First-principles data

Formula & Symmetry & Case & Method & Remark & Result \\
\hline
gaseous RhClBr2 & - & name: dibromochlororhodium & G0W0@ωB97X-D3(BJ)//ωB97X-D3(BJ) & not checked against measurements; a ground state's spin is unsure & binding energy of occupied level 7 (counted from the highest, with levels of like energy grouped) 13.1 eV; binding energy of occupied level 8 (counted from the highest, with levels of like energy grouped) 13.2 eV; binding energy of occupied level 9 (counted from the highest, with levels of like energy grouped) 13.5 eV; binding energy of occupied level 10 (counted from the highest, with levels of like energy grouped) 13.8 eV; binding energy of occupied level 11 (counted from the highest, with levels of like energy grouped) 24.2 eV; binding energy of occupied level 12 (counted from the highest, with levels of like energy grouped) 24.9 eV \\
β-ZrF4(100) with one added ZrF4 unit & - & ligand transfer F* + HI → I* + HF, which hands I to the added Zr atom (originally bonded to 6 F), 1.54 nm² cell & r2SCAN+rVV10 & this method missed its lab check on barriers & activation barrier (from the adsorbed state) 0.35 eV; transition-state energy (relative to the separated reactants) 0.00 eV; reverse barrier (from the adsorbed products) 0.19 eV; overall barrier (largest rise from any state to a later one, desorption included) 0.75 eV \\
amorphous phase of GeSe2 & - & one HF molecule, at one cell's lowest site, centred 3.03 Å from the nearest atom of the undisturbed glass, closest contact H to Se 2.18 Å, at rest & r2SCAN+rVV10 & a learned potential made the glass & Bader charge of the molecule -0.11 e; bond length in the molecule 0.969 Å; largest displacement of an atom of the glass 0.26 Å; strain energy of the glass 0.04 eV \\
near-interface H_i at the GaN(0001)/HfO2 interface & - & 4.6 Å into the amorphous HfO2 from interface 2, the N face, (000-1), of GaN against HfO2, bonded to 1 O at charge +1, bonded to 3 Hf at charge -1 & HISS & one site in one model; a metastable level in HSE06; the H stays a proton, with its electrons on the stack's own atoms; not converged with the cell's size; the same calculation in HSE06 missed its lab check & transition level above valence band of GaN (0/-1) 2.08 eV \\
unsupported 10-cation-layer (111) slab cleaved from ferroelectric o-HfO2 (Pca21) & - & polar axis c, bare & one-shot HSE06 on r2SCAN+rVV10 orbitals and geometries & not checked against measurements; the k-mesh can miss a band edge & electron affinity (from the bulk band edge, polarization's positive face) -0.40 eV; electron affinity (from the bulk band edge, polarization's negative face) 4.26 eV \\
bare cubic TaN(100), distorted & - & C atom (bonded to H and 2 C, and to Ta of the surface; C-C 1.37 to 1.48 Å, C-surface Ta 2.82 Å; one of 4 alike) of intact adsorbed benzene, coverage 0.65 per nm² & PBEsol ΔSCF on r2SCAN+rVV10 geometries & not checked against measurements; the thin slab distorts; the surface is metastable, as it has a lower form; the slab is probably too thin, so it may be 0.4 eV off & core-level C 1s binding-energy shift (relative to C bonded to H and 2 C in gaseous C6H6, after adding the adsorbate-free surface's work function) -2.30 eV \\
α-cristobalite SiO2(101) with 4.9 NH2 per 100 Å² & - & etch step (*O)SiF3 + Cl2(g) → *OCl + SiClF3(g) (Cl2 breaking the last Si-O back bond; once the site has reacted with 2 HF), 1.63 nm² cell & transition-state theory on RPBE//r2SCAN+rVV10 & r2SCAN+rVV10 missed its lab check on barriers; a lower path may exist; the surface is metastable, as it has a lower form & log10 of the rate of crossing the barrier in s⁻¹ (from the gas at 1 Torr, per free site, 25 °C) -49.2; log10 of the rate of crossing the barrier in s⁻¹ (from the gas at 1 Torr, per free site, 250 °C) -27.3; log10 of the rate of crossing the barrier in s⁻¹ (from the gas at 1 Torr, per free site, 600 °C) -15.5; log10 of the rate constant of crossing the barrier in s⁻¹ (from the adsorbed state, 25 °C) -40.4 \\
Si2N2O & Cmc21 & Al on Si's site next to F on O's site, charge 0 & DFT (r2SCAN) & such values missed their lab check & initial-state Si 2p binding-energy shift from the perfect crystal (mean over 2 atoms 3.4 Å from the defect's centre) -0.29 eV; initial-state N 1s binding-energy shift from the perfect crystal (one atom 3.5 Å from the defect's centre, the lower in value of 2 sorts there) -0.13 eV; initial-state N 1s binding-energy shift from the perfect crystal (one atom 3.5 Å from the defect's centre, the higher in value of 2 sorts there) 0.46 eV; initial-state Si 2p binding-energy shift from the perfect crystal (one atom 3.6 Å from the defect's centre) -0.26 eV \\
hydroxylated hexagonal La2O3(0001), with 10.0 OH per nm² & - & etch step *La + *OH + HCl(g) → *La-Cl + H2O(g) (HCl turning OH into H2O), 1.20 nm² cell & r2SCAN+rVV10 & not checked against measurements; no saddle was found; the surface has many forms, and lower ones may exist; the surface is metastable, as it has a lower form & activation barrier (from the start of the path) 0.00 eV \\
gas-phase protolysis Ti(N(CH3)2)2Cl2 + CH3OH → Ti(N(CH3)2)(CH3O)Cl2 + HN(CH3)2 & - & - & r2SCAN-D4//ωB97X-D3(BJ) & the same calculation in ωB97M-V missed its lab check on activation energies & activation enthalpy at 298 K (from separated reactants, singlet path) -14.6 kJ/mol \\
vacant O site near the interface of the Al2O3/SiO2 stack on the (001) face of Si & - & 2.2 Å into the amorphous SiO2 from interface 3, the second interface of SiO2 with Al2O3, at a site bonded to 1 Al + 1 Si & hybrid DFT (HSE06) & one site in one model; a metastable level; this method missed its lab check; includes rebonding & mass-weighted displacement ΔQ between the charge states (+2/+1) 13.8 amu^½ Å \\
cubic gallium arsenide & - & substitutional tellurium impurity at the arsenic site complexed with an interstitial hydrogen atom, charge 0, C3v symmetry, local vibrational mode: the highest of 2, mainly a stretch of Ga-H & PBEsol at r2SCAN's lattice & - & harmonic wavenumber (64-site cell, one k-point) 1574 cm-1 \\
IrCl3 on C2H5/Ir(111) at a precoverage of 4.8 C2H5/nm² & - & 1.03 nm² cell & r2SCAN+rVV10//rev-vdW-DF2 & the same calculation in rev-vdW-DF2 missed its lab check on clean surfaces & adsorption energy (negative if bound) -4.07 eV \\
intermediate that forms as the HF2⁻ ion splits the Ge–O bond of an aqueous Ge(OH)3-OGe(OH)3 cluster used to model GeO2 & - & no further explicit waters, etchant at 1 mol/L, associative path; at this point: adduct & ωB97M-V/SMD//B3LYP-D4 & - & Ge-O Wiberg bond order (bond to the leaving group) 0.59; intrinsic atomic orbital charge on the central Ge 1.77 e; intrinsic atomic orbital charge on the leaving O -0.97 e; Ge-F Wiberg bond order (new bond) 0.48 \\
a Si dangling bond (backed by two C and one N) with added OH near the interface of nitrided SiO2 on 4H-SiC(11-20) & - & 0.7 Å into the 4H-SiC from interface 1 & hybrid DFT (HSE06) & one site in one model; shallow levels aren't counted; a lower structure may be missing; its depth differs with its charge & stable charge across the gap of 4H-SiC 0.00 e \\
gaseous AlF(NH2)2 & - & name: diamidofluoroaluminium & binary-encounter-Bethe (BEB) theory on G0W0 levels//ωB97X-D3(BJ) & not checked against measurements & electron energy at the peak of the ionization cross section 82 eV \\
Co & P63/mmc & kink in the close-packed steps (A and B in turn) on the (0001) surface, unreconstructed, from the vicinal (-1 3 -2 18) surface with kinks 6.1 Å apart and terraces 7.7 Å wide, mean of the A and B steps & DFT (PBEsol) & the same calculation in r2SCAN+rVV10 missed its lab check & kink formation energy 219 meV; mean distance between thermal kinks (estimated at 25 °C for independent kinks) 610 nm; mean distance between thermal kinks (estimated at 200 °C for independent kinks) 26 nm; mean distance between thermal kinks (estimated at 400 °C for independent kinks) 5.6 nm \\
bare (111)-oriented rhodium surface & - & surface Rh atom (bonded to 9 Rh, and to N of the adsorbate; 0.1 Å above the adsorbate-free surface's top heavy atom) beside intact adsorbed tBuNH2, coverage 1.01 per nm² & RPBE ΔSCF on r2SCAN+rVV10 geometries & its lab check passed, but had no case like this & core-level Rh 3d5/2 binding energy (from the Fermi level, calibrated to one measured line) 307.10 eV; core-level Rh 3d5/2 binding-energy shift (relative to the substrate's own line) -0.12 eV \\
amorphous Ga-Zn oxide (Ga:Zn = 1:2) & - & Zn atom (bonded to 3 O; 3.89 Å from the defect) at an O vacancy (charge 0; the missing O was bonded to 1 Ga and 3 Zn; nearest metals Zn at 1.6 Å, Zn at 1.7 Å, Ga at 1.8 Å, Zn at 2.3 Å and Zn at 3.5 Å) & DFT (r2SCAN) & such values missed their lab check; a learned potential made the glass & quadrupole coupling C_Q of ⁶⁷Zn 46.4 MHz; field-gradient asymmetry η 0.45 \\
first intermediate in the aqueous cleavage of the Si-O bond of Si(OH)2F-OH by water & - & 3 further explicit waters, in pure water, associative path; at this point: adduct & B3LYP-D4/C-PCM & - & Si-O distance (bond to the leaving group) 1.678 Å \\
orthorhombic Hf0.5Zr0.5O2 between TiN(111) electrodes & - & interstitial H (1.8 Å into the orthorhombic Hf0.5Zr0.5O2 from the electrode's outer plane that the polarization points away from; nearest its centre are H at 0.0 Å, Ti at 1.8 Å and Hf at 2.0 Å) in a stack & PBEsol on r2SCAN geometries & atoms' shifts narrowly missed their lab check; one small model of the interface; the stack's own moments are left out & initial-state Ti 2p binding-energy shift caused by the defect (one atom 1.8 Å from the defect's centre) 0.03 eV; initial-state Hf 4f binding-energy shift caused by the defect (one atom 2.0 Å from the defect's centre) -0.15 eV; initial-state O 1s binding-energy shift caused by the defect (one atom 2.2 Å from the defect's centre) -0.03 eV; initial-state Hf 4f binding-energy shift caused by the defect (one atom 2.2 Å from the defect's centre) -0.05 eV; initial-state O 1s binding-energy shift caused by the defect (one atom 2.5 Å from the defect's centre) -0.05 eV; initial-state O 1s binding-energy shift caused by the defect (one atom 2.6 Å from the defect's centre) -0.16 eV \\
interstitial H near the interface of GeO2 on Ge(001) & - & 0.3 Å into the amorphous GeO2 from interface 2, bonded to 1 O at charge +1, bonded to 1 O at charge -1 & HISS & one site in one model; a metastable level in HSE06; includes a wider rearrangement of the stack; the H stays a proton, with its electrons on the stack's own atoms; the same calculation in HSE06 missed its lab check & transition level above valence band of Ge (0/-1) 0.83 eV \\
gaseous RhCl(PF3)2 & - & 10 Pa in 100 Pa of N2 & ωB97M-V//PBE0-D3(BJ) & not checked against measurements & log10 of the equilibrium fraction of formula units that are monomers (100 °C) -10.0 \\
SiH3CH3 adsorbed on Si-terminated Mo3Si(110) precovered with 5.9 I per nm² & - & 1.35 nm² cell & rev-vdW-DF2 & - & net Bader charge on the adsorbate -0.02 e; work function change on adsorption 0.00 eV; highest harmonic wavenumber of the adsorbate 3022 cm-1 \\